{"formula": "tetragonal Ba2TaTiO6", "sg": "P4/mmm, tetragonal", "xc": "MS-PBEl", "mean atomic volume [A^3/atom]": 14}
{"formula": "hexagonal In5C3N", "sg": "P63mc, hexagonal", "case": "biaxially strained by +0.75% in the (10-10) plane", "xc": "PET-OMAD-S (machine-learned potential)", "mean atomic volume [A^3/atom]": 17}
{"formula": "orthorhombic BTe", "sg": "Fmm2, orthorhombic", "xc": "r2SCAN+D3(BJ)", "mean atomic volume [A^3/atom]": 21}
{"formula": "tetragonal MgAu5Hg2", "sg": "I4/mmm, tetragonal", "xc": "r2SCAN", "mean atomic volume [A^3/atom]": 19}